Task: estimate the DFT-HSE06 result for ordered Sn0.375Si0.625 (space group P-43m).
Answer: calculated VBM–CBM gap 1.0 eV

Task: estimate the DFT-r2SCAN result for the (11-20) surface of Mg3SSe2 (space group P3m1) (4.1 Å film).
Answer: calculated VBM–CBM gap 3.4 eV

Q: What does r2SCAN+rVV10 give for a sheet of Zr3Se2S4 (space group P-1) (1 layer)?
A: The calculated VBM–CBM gap is 1.3 eV.

Q: What does SCAN give for a sheet of CdTeMoO6 (space group P-421m) (1 layer)?
A: The calculated VBM–CBM gap is 3.5 eV.
Experiment gives bulk CdTeMoO6 (tetragonal, P-421m) a band gap of 3.59 eV.